1. zircon-type ScVO4 [I41/amd]: an independent-particle absorption spectrum (r²SCAN, shifted to HSE06's gap) polarization anisotropy of the absorption onset 0.03 eV, linear absorption coefficient at a wavelength of 589 nm 0.00 per μm, Δn at 589 nm 0.181, computed offset of the absorption edge above Eg 0.50 eV
2. BaMgAs2O7 [P21/c], gap: G0W0, wavelength: 205, thickness: 500: r²SCAN+rVV10 with independent particles and G0W0's gap polarization anisotropy of the absorption onset 0.46 eV, linear absorption coefficient at a wavelength of 205 nm 0.00 per μm, high-frequency dielectric constant ε∞ in the independent-particle approximation 2.73, Abbe number 73.8
3. WO2Cl2 [Cc]: r²SCAN+D4 with independent particles and HSE06's gap polarization anisotropy of the absorption onset 0.21 eV
4. PbBrCl3 [P-1], gap: HSE06, wavelength: 589, thickness: 500: r²SCAN+rVV10 with independent particles and HSE06's gap polarization anisotropy of the absorption onset 0.36 eV, linear absorption coefficient at a wavelength of 589 nm 0.00 per μm, photovoltaic efficiency limit for an absorber thickness of 500 nm 1.4 %, high-frequency dielectric constant ε∞ in the independent-particle approximation 4.63, Abbe number 15.3
5. InZrCl4F [C2/m], gap: G0W0, wavelength: 230, thickness: 500: r²SCAN with independent particles and G0W0's gap polarization anisotropy of the absorption onset 0.31 eV, linear absorption coefficient at a wavelength of 230 nm 37.36 per μm, high-frequency dielectric constant ε∞ in the independent-particle approximation 3.36, Abbe number 30.6
6. sodium barium tin antimonide NaBa3SnSb [Pmn21], gap: G0W0, wavelength: 1064, thickness: 500: r²SCAN+rVV10 with independent particles and G0W0's gap polarization anisotropy of the absorption onset 0.65 eV, linear absorption coefficient at a wavelength of 1064 nm 2.65 per μm, photovoltaic efficiency limit for an absorber thickness of 500 nm 19.8 %, high-frequency dielectric constant ε∞ in the independent-particle approximation 11.75
7. CaC2-type BaO2, gap: HSE06, wavelength: 589, thickness: 500: r²SCAN+rVV10 with independent particles and HSE06's gap polarization anisotropy of the absorption onset 0.07 eV, linear absorption coefficient at a wavelength of 589 nm 0.00 per μm, photovoltaic efficiency limit for an absorber thickness of 500 nm 0.0 %, high-frequency dielectric constant ε∞ in the independent-particle approximation 3.32, Abbe number 51.0
8. rubidium copper titanium telluride RbCuTiTe3 [Pnna], gap: HSE06, wavelength: 589, thickness: 50: r²SCAN with independent particles and HSE06's gap polarization anisotropy of the absorption onset 0.28 eV, linear absorption coefficient at a wavelength of 589 nm 6.96 per μm, photovoltaic efficiency limit for an absorber thickness of 50 nm 15.0 %, high-frequency dielectric constant ε∞ in the independent-particle approximation 7.05
9. K4TaSe4F [P-43m], gap: G0W0, wavelength: 589, thickness: 500: r²SCAN with independent particles and G0W0's gap polarization anisotropy of the absorption onset 0.00 eV, linear absorption coefficient at a wavelength of 589 nm 0.00 per μm, high-frequency dielectric constant ε∞ in the independent-particle approximation 3.42, Abbe number 18.7
10. potassium strontium tin antimonide KSr3SnSb [Pmc21], gap: G0W0, wavelength: 1064, thickness: 500: r²SCAN+rVV10 with independent particles and G0W0's gap polarization anisotropy of the absorption onset 0.56 eV, linear absorption coefficient at a wavelength of 1064 nm 3.57 per μm, photovoltaic efficiency limit for an absorber thickness of 500 nm 20.0 %, high-frequency dielectric constant ε∞ in the independent-particle approximation 11.17
11. Cd3Ti4S8Cl6 [C2/m]: r²SCAN+D4 with independent particles and HSE06's gap polarization anisotropy of the absorption onset 0.04 eV
12. strontium tin tantalum oxide SrSn4Ta4O15 [P-3m1], gap: G0W0, wavelength: 285, thickness: 500: r²SCAN with independent particles and G0W0's gap polarization anisotropy of the absorption onset 0.14 eV, linear absorption coefficient at a wavelength of 285 nm 10.86 per μm, high-frequency dielectric constant ε∞ in the independent-particle approximation 4.80, Abbe number 19.7
13. calcium gallium molybdenum oxide Ca3Ga4MoO12 [Ia-3], gap: HSE06, wavelength: 589, thickness: 500: r²SCAN with independent particles and HSE06's gap polarization anisotropy of the absorption onset 0.00 eV, linear absorption coefficient at a wavelength of 589 nm 0.00 per μm, high-frequency dielectric constant ε∞ in the independent-particle approximation 4.25, Abbe number 13.8
14. Hg3GeF6 [P2/m]: r²SCAN with independent particles and HSE06's gap polarization anisotropy of the absorption onset 2.46 eV
15. magnesium indium chloride MgInCl3 [Pnma], gap: G0W0, wavelength: 230, thickness: 500: r²SCAN+rVV10 with independent particles and G0W0's gap polarization anisotropy of the absorption onset 1.19 eV, linear absorption coefficient at a wavelength of 230 nm 16.74 per μm, high-frequency dielectric constant ε∞ in the independent-particle approximation 3.72, Abbe number 22.5
16. potassium copper oxide KCuO [Cmcm]: r²SCAN with independent particles and HSE06's gap polarization anisotropy of the absorption onset 1.82 eV
17. CaSeBr [P21/c]: r²SCAN with independent particles and HSE06's gap polarization anisotropy of the absorption onset 1.71 eV
18. lithium calcium tin antimonide LiCa3SnSb [Pmc21], gap: G0W0, wavelength: 1064, thickness: 500: r²SCAN with independent particles and G0W0's gap polarization anisotropy of the absorption onset 0.55 eV, linear absorption coefficient at a wavelength of 1064 nm 2.69 per μm, photovoltaic efficiency limit for an absorber thickness of 500 nm 28.5 %, high-frequency dielectric constant ε∞ in the independent-particle approximation 11.01
19. α-NaSbS2, gap: HSE06, wavelength: 589, thickness: 500: r²SCAN+rVV10 with independent particles and HSE06's gap polarization anisotropy of the absorption onset 0.71 eV, linear absorption coefficient at a wavelength of 589 nm 4.37 per μm, photovoltaic efficiency limit for an absorber thickness of 500 nm 23.3 %, high-frequency dielectric constant ε∞ in the independent-particle approximation 7.80
20. petzite Ag3AuTe2: r²SCAN+rVV10 with independent particles and HSE06's gap polarization anisotropy of the absorption onset 0.00 eV
21. zinc-blende GaP [F-43m], gap: HSE06, wavelength: 589, thickness: 500: r²SCAN with independent particles and HSE06's gap polarization anisotropy of the absorption onset 0.00 eV, linear absorption coefficient at a wavelength of 589 nm 0.00 per μm, photovoltaic efficiency limit for an absorber thickness of 500 nm 4.8 %, high-frequency dielectric constant ε∞ in the independent-particle approximation 8.84; vs measured: electronic permittivity = 9.075 (single crystal)
22. lithium sulfide Li3S2 [P21/c], gap: HSE06, wavelength: 330, thickness: 500: r²SCAN with independent particles and HSE06's gap polarization anisotropy of the absorption onset 0.31 eV, linear absorption coefficient at a wavelength of 330 nm 3.01 per μm, photovoltaic efficiency limit for an absorber thickness of 500 nm 1.1 %, high-frequency dielectric constant ε∞ in the independent-particle approximation 4.00, Abbe number 20.2
23. TeBr2Cl2 [P2/c], gap: G0W0, wavelength: 589, thickness: 500: r²SCAN+rVV10 with independent particles and G0W0's gap polarization anisotropy of the absorption onset 0.36 eV, linear absorption coefficient at a wavelength of 589 nm 0.00 per μm, high-frequency dielectric constant ε∞ in the independent-particle approximation 4.79, Abbe number 13.3
24. SiClF2 [P-1], gap: HSE06, wavelength: 589, thickness: 500: r²SCAN with independent particles and HSE06's gap polarization anisotropy of the absorption onset 3.34 eV, linear absorption coefficient at a wavelength of 589 nm 0.00 per μm, photovoltaic efficiency limit for an absorber thickness of 500 nm 5.7 %, high-frequency dielectric constant ε∞ in the independent-particle approximation 2.54, Abbe number 7.0